DFT results

r2SCAN predicts that ordered MgGe₀.₅Si₀.₅P₂ (I4̄, tetragonal) has a volume of 21.4 Å³/atom.